Computed values

When breakdown of CHC(C)O already adsorbed on rhodium (211) into CCO* and CH* is calculated with RPBE//rev-vdW-DF2 (remark: not checked against measurements), the reaction energy with each species adsorbed separately is -0.28 eV. When substitutional C on the O site (CO) in monoclinic hafnia (charge -2, on the O site with 4 Hf at 2.14 to 2.25 Å) is calculated with DFT-r2SCAN (remark: such values missed their lab check, which had only other elements; the frozen core may make Hf's shifts 10 to 20% too large), the average initial-state Hf 4f core-level shift (CLS, binding-energy scale) from pristine bulk for 2 atoms in the shell 2.1 Å from the defect center, lower in value of the shell's 2 environments is -1.14 eV, the initial-state chemical shift of the hafnium 4f binding energy, referenced to the perfect lattice, for the atom with the higher value of 2 distinct kinds lying 2.1 Å from the centre of the defect is -1.03 eV and the defect-induced change in the 4f binding energy of one hafnium atom 2.2 Å from the center of the defect (initial-state model, relative to the perfect crystal) is -1.08 eV. We ran r2SCAN+rVV10 on the reaction InCl* + F* + SiCl4(g) → InCl2* + SiFCl3(g) at a top In atom (originally bonded to 6 F) on (01-12) facet of InF3 (1.17 nm² cell) (remark: not checked against measurements; a state may be metastable) and found that its reaction energy for uptake of the ligand is -0.53 eV. When gaseous Te(SiMe3)Cl (name: chloro(trimethylsilyl)tellurium) is calculated with binary-encounter-Bethe (BEB) theory on Hartree-Fock orbitals with an ωB97M-V threshold (remark: not checked against measurements), the total electron-impact ionization cross section at 70 eV is 20.0 Å², the total electron-impact ionization cross section at 100 eV is 18.9 Å², the total electron-impact ionization cross section at 200 eV is 14.3 Å², the total electron-impact ionization cross section at 500 eV is 8.12 Å² and the total electron-impact ionization cross section at 1000 eV is 4.84 Å². When SiCl4 adsorbed on bare monoclinic ZrO2(-111) (coverage 0.75 per nm², reacted: split into SiCl3 (on O and Zr) and Cl (on Zr), 1 Si-Cl bond opened) is calculated with ωB97M-V//r2SCAN+rVV10 (remark: not checked against measurements; other products may be lower), the reactive chemisorption energy, gas-phase reference (negative = exothermic) is -3.13 eV. We ran PBE0-D3(BJ)//ωB97X-D3(BJ) on the gas-phase dissociative ionization e⁻ + Sn(tBu)(NMe2)3 → Sn(NMe2)3⁺ + tBu + 2 e⁻ (remark: not checked against measurements) and found that its thermochemical threshold at 0 K is 8.35 eV. We ran optB88-vdW//rev-vdW-DF2 on the formation of surface-bound Al(CH3CH(CH2)CH3)Cl and CH3CH(CH2)CH3 species from adsorbed Al(CH3CH(CH2)CH3)2Cl on the (110) face of CoAl terminated by aluminum and cobalt (remark: this method puts whole depositions too far uphill) and found that its reaction energy with each species adsorbed separately is -0.26 eV. When an O atom (neighbours Ga at 1.85 Å (which has 4 O), Zn at 1.90 Å (4 O), Ga at 2.09 Å (5 O); 3.48 Å from the defect) at an O vacancy (charge +2; the missing O was bonded to 3 Ga; nearest metals Ga at 1.7 Å, Ga at 1.9 Å, Zn at 3.1 Å, Zn at 3.3 Å and Ga at 3.4 Å) in amorphous In-Ga-Zn-O (In:Ga:Zn = 1:3:2) is calculated with LAK with a full core hole on r2SCAN geometries (remark: such values missed their lab check; a learned potential made the glass; includes a lasting rearrangement of the glass), the oxygen K-edge absorption threshold shift ΔE relative to the same atom in the absence of the defect is -0.66 eV and the centre-of-gravity shift of the O K-edge absorption spectrum with respect to the same atom in the defect-free cell is 0.29 eV. We ran DFT-PBEsol on Cu diffusion in bulk hcp Ru (remark: the same calculation in r2SCAN missed its lab check) and found that its activation enthalpy of diffusion, including any defect formation enthalpy is 5.02 eV. When interstitial H (H_i) in hexagonal gallium nitride (in its lowest form at each charge) is calculated with DFT-HSE06 (remark: not checked against measurements), the relaxation volume in charge state -1 with the Fermi level at the valence band maximum is 3.9 Å^3, the relaxation volume (charge state -1, electron reservoir at the CBM) is -2.2 Å^3, the formation energy shift per percent of tensile biaxial (001) strain, q = -1, at E_F = E_V is -15 meV/% and the formation energy change per unit tensile strain under [100] uniaxial stress, q = -1, E_F at the valence band maximum is -5 meV/%. We ran DFT-PBEsol on SrLiGe2 (Pnma) (r2SCAN structure, axes b < a < c) and found that its Sharvin conductance per unit area through the (111) plane is 0.281 ×10¹⁵ S/m². We ran r2SCAN on r2SCAN+rVV10 geometries on one HF molecule in porous carbon-doped oxide (SiCOH) with a methyl-to-silicon ratio of 2:3 (Si27C18O45H54 supercell) (at one cell's bottleneck, centred 2.56 Å from the nearest atom of the undisturbed glass, closest contact H to H 1.92 Å) (remark: not checked against measurements; the glass is a bond-switching model; a lower path may be missing) and found that its activation energy for permeation, from the gas phase to the top of the easiest path through the glass is -0.12 eV and its overall diffusion barrier along the optimal minimum-energy path (MEP) through the glass, referenced to the lowest-energy site is 0.35 eV. We ran LAK + Boltzmann transport with a constant mean free path on Y3Ni7B2 (P63/mmc) (r2SCAN structure) (remark: not checked against measurements) and found that its [ρ(B) − ρ(0)]/ρ(0) (orbital, B ⊥ J, mean of three axes, Bλ = 100 T nm) is 3.4 %, its [ρ(B) − ρ(0)]/ρ(0) (orbital, B ⊥ J, mean of three axes, Bλ = 1000 T nm) is 57 %, its orbital magnetoresistance with field parallel to current (average of three axes, B times mean free path = 100 T nm) is 1.6 % and its orbital magnetoresistance with field parallel to current (average of three axes, B times mean free path = 1000 T nm) is 22 %. When the reaction O-H* + Ru(C6H6)(chd) → O-Ru(C6H6)(chd·H)* (Ru(C6H6)(chd) = (benzene)(1,3-cyclohexadiene)ruthenium) on amorphous WO3 with 4.1 OH per nm² (a model of tungsten's native oxide) (1.46 nm² cell, gas at 10 Pa) is calculated with transition-state theory on r2SCAN+rVV10 (remark: this method missed its lab check on sticking probabilities; a lower path may exist; one patch of a glass that a learned potential made; the saddle may be that of another motion), the Arrhenius activation energy of the reaction from the adsorbed state at 250 °C is 0.21 eV, the log10 of the forward prefactor in s⁻¹ at 250 °C, with the adsorbed state as the initial state is 12.7, the log10(k/s⁻¹) from the adsorbed state at 250 °C is 10.7, the common logarithm of the rate coefficient for the reverse process (per second) at 250 °C is 9.7 and the log10 of the forward rate per site in s⁻¹ at 250 °C, ignoring the reverse reaction is 4.1. We ran transition-state theory on optB88-vdW//r2SCAN+rVV10 on tetrakis(tert-butoxo)hafnium adsorbed on a full inhibitor layer of butylphosphonic acid (bound by BuPO3H2 → PC4H10O3* + ½ H2; 5.4 per nm²) on bare Cu(111) (1.48 nm² cell, gas at 10 Pa) (remark: not checked against measurements; with estimated vibrations) and found that its log10(equilibrium coverage) of the molecularly adsorbed species at 250 °C, as a fraction of sites and with reactions neglected is -9.1. When the reaction butanal → C4H7O* + H* (by C-H scission, on the surface's metal atoms) on clean TiN(100) (1.16 nm² cell) is calculated with rev-vdW-DF2//r2SCAN+rVV10 (remark: r2SCAN+rVV10 missed its lab check on barriers), the reaction barrier from the adsorbed state is 1.04 eV and the E_TS − E(separated reactants) is -0.15 eV. When the reaction Si(nBu)(OH)3 → C4H11O3Si* + H* (by O-H scission, opening one of the surface's Si-O bonds; Si(nBu)(OH)3 = butyltrihydroxysilane) on amorphous SiO2 film surface with an areal OH density of 4.1/nm² (1.45 nm² cell, gas at 10 Pa) is calculated with transition-state theory on r2SCAN+rVV10 (remark: this method missed its lab check on sticking probabilities; one patch of a glass that a learned potential made; the slab has a lower form), the Arrhenius activation energy of the reaction from the adsorbed state at 250 °C is 0.85 eV, the log10 of the forward prefactor in s⁻¹ at 250 °C, with the adsorbed state as the initial state is 13.4, the log10(k/s⁻¹) from the adsorbed state at 250 °C is 5.2, the common logarithm of the rate coefficient for the reverse process (per second) at 250 °C is 1.2 and the log10 of the forward rate per site in s⁻¹ at 250 °C, ignoring the reverse reaction is 1.6. When an O atom (bonded to 1 Ga and 2 Zn; 3.62 Å from the defect) at an O vacancy (charge +2; the missing O was bonded to 1 In and 2 Ga; nearest metals In at 2.5 Å, Ga at 2.6 Å, Ga at 2.8 Å, Zn at 3.3 Å and Zn at 3.3 Å) in InGaZnO4 (amorphous, low density, 4.75 g/cm³) is calculated with LAK on r2SCAN geometries (remark: such values missed their lab check; a learned potential made the glass), the ¹⁷O QCC (C_Q) is 4.96 MHz. When the CH2CHC* → CHCHC* + H* step on the Ni-terminated δ-Ni2Si(100) slab (axes b < a < c) is calculated with RPBE//rev-vdW-DF2 (remark: not checked against measurements), the reaction energy with each species adsorbed separately is 0.16 eV. When interstitial Fe in 4H-SiC (P63mc) (4H polytype, neutral, 2 unpaired electrons, 1e20 defects/cm³, averaged over directions) is calculated with PBEsol (partly with r2SCAN force constants) + T-matrix and Boltzmann transport (remark: the same calculation in r2SCAN missed its lab check; leaves out scattering by the defect's spin or reorientation; from a small supercell, whose images affect the defect strongly; rough, as its distortion may be an artifact of one k-point), the κ_L at 200 K is 245 W m-1 K-1, the κ_L at 400 K is 113 W m-1 K-1 and the κ_L at 600 K is 79.8 W m-1 K-1. When substitutional P on the Si site (PSi) in cobalt disilicide (CoSi2) (Fm-3m) is calculated with LAK + defect scattering theory (remark: not checked against measurements), the residual resistivity increase per at.% of defects, dilute limit is 0.668 μΩ cm per at.%. We ran HSE06 on r2SCAN geometries on an In atom (bonded to 5 O; 3.68 Å from the defect) at interstitial H (charge -1; as H on metal; nearest metals In at 1.8 Å, In at 2.0 Å, Ga at 3.2 Å, In at 3.3 Å and Zn at 3.5 Å) in amorphous In-Ga-Zn-O (In:Ga:Zn = 10:1:1) (remark: such values missed their lab check, which had only other elements; a learned potential made the glass; usually not the lowest form at this charge) and found that its ¹¹⁵In quadrupolar coupling constant C_Q is -174 MHz. When NO adsorbed on (10-11)-oriented ε-TaN terminated by nitrogen atoms is calculated with detailed balance with unit sticking on optB88-vdW//rev-vdW-DF2 (remark: the same calculation in rev-vdW-DF2 missed its lab check on binding energies), the desorption rate constant at 200 °C, log10(k/s⁻¹) is -29.8, the desorption rate constant at 300 °C, log10(k/s⁻¹) is -21.6 and the desorption rate constant at 400 °C, log10(k/s⁻¹) is -15.9. We ran PBEsol ΔSCF on r2SCAN+rVV10 geometries on a Cl atom (bonded to Sn; accepting 2 H bonds from N; one of 4 alike) of intact adsorbed SnCl4 on β-Si3N4 (0001) with surface densities of 6.0 nm⁻² for NH2 and 6.0 nm⁻² for NH (coverage 0.67 per nm²) (remark: not checked against measurements) and found that its Cl 2p3/2 CLS vs. Sn-bonded Cl in gas-phase SnCl4 is -3.50 eV. When Si(NH2)3(NHSiF3) + H3PO4 → SiF3(NH2) + Si(NH2)3(OP(O)(OH)2) in aqueous solution (undissociated molecules at 1 mol/L in pure water, no explicit solvent) is calculated with PBE0-D3(BJ)/SMD//B3LYP-D4 (remark: checked against only a few measurements), the Gibbs free energy change for the reaction at 25 °C is -75.8 kJ/mol. When bcc Mo Σ23 asymmetric GB (40.5°, (5 -14 3)/(-5 -13 6)) with an interstitial O atom (site ranked 63 of 86 from the most stable by a learned potential, 0.66 solute atoms per nm²) is calculated with r2SCAN + Landauer transport (remark: this method missed its lab check on pure metals' clean boundaries; it moved off that site as it relaxed), the excess specific resistance relative to the clean boundary is 0.085 fΩ m², the resistance-area product is 1.01 fΩ m², the electron reflection coefficient R (mean), (5 -14 3) side incidence is 55.6 %, the electron reflection coefficient R (mean), (-5 -13 6) side incidence is 54.9 % and the area-normalised Landauer conductance, G/A is 0.5455 ×10¹⁵ S/m². When the reaction Mg(C5H5)2(g) + H* → MgC5H5* + C5H6(g) (exchange with a surface group; the molecule's C atom bonds to the surface group's H atom, and the rest of the molecule stays on the surface) at a surface N atom on H-covered AlN(000-1) (H on three top atoms in four, 1.00 nm² cell) is calculated with transition-state theory on rev-vdW-DF2//r2SCAN+rVV10 (remark: not checked against measurements; crowded by its periodic images), the log10 k (s⁻¹) for barrier crossing starting from an intermediate, 1100 °C is 7.8, the log10 k (s⁻¹) for barrier crossing starting from an intermediate, 1350 °C is 8.5 and the log10 k (s⁻¹) for barrier crossing starting from an intermediate, 1600 °C is 9.1. When Lu-doped wurtzite GaN with Lu on 33.3% of cation sites (stress-free, one quasi-random Ga32Lu16N48 cell) is calculated with DFT-PBEsol (remark: the same calculation in r2SCAN+rVV10 missed its lab check), the high-frequency dielectric constant perpendicular to the c axis is 6.33 and the electronic contribution-only relative permittivity ε_∞,33, 3 ∥ c is 6.52. When the gas-phase addition pathway from MoOCl4 + H2O to Mo(OH)2Cl4 is calculated with PBE0-D3(BJ)//ωB97X-D3(BJ) (remark: not checked against measurements), the enthalpic barrier at 298 K from infinitely separated reactants along the singlet reaction path is 108.9 kJ/mol. We ran ωB97M-V/SMD//B3LYP-D4 on the aqueous cleavage of the Si-Si bond of SiH2(OH)-SiH2BH3⁻ (a cluster model of boron-doped silicon) by HF2⁻ (3 further explicit waters, etchant at 1 mol/L, associative path) (remark: this method missed its lab check; the change with temperature is unreliable; continuum solvation is poor at so high a charge) and found that its maximum Gibbs energy rise from the reactants or any minimum to a later transition state at 80 °C is 144.4 kJ/mol and its log10 of the Eyring rate constant per bond (s⁻¹) at 80 °C and 1 M etchant is -8.5. When an O atom (bonded to 1 Ga and 3 Zn; 2.56 Å from the defect) at interstitial H (charge -1; as a hydroxyl; nearest metals Ga at 2.3 Å, Zn at 2.4 Å, Zn at 2.5 Å, Zn at 2.5 Å and In at 3.1 Å) in amorphous In-Ga-Zn-O (In:Ga:Zn = 1:1:2) is calculated with DFT-r2SCAN (remark: such values missed their lab check; a learned potential made the glass; it may ionize in a larger cell; metals trap two of the electrons, and in HSE06 such forms are almost never as stable as charge +1), the ¹⁷O QCC (C_Q) is -1.20 MHz and the quadrupolar asymmetry parameter η_Q is 0.26. We ran r2SCAN+rVV10 on a parallel-plate capacitor of wurtzite-type Al0.67Sc0.33N(0001) with both Al(111) plates grounded (8 cation planes thick, ordered alloy with zigzag chains of the rarer cation, fcc Al strained to fit the film, abrupt single-domain model, with 1/3 N removed for each outermost cation at its top interface, polarized toward the top interface, planes counted from the interface that the polarization points away from) (remark: not checked against measurements; an electrode reconstructed) and found that its average atoms-in-molecules (AIM) charge per cation in cation layer 7 is 2.19 e and its average atoms-in-molecules (AIM) charge per cation in cation layer 8 is 1.37 e.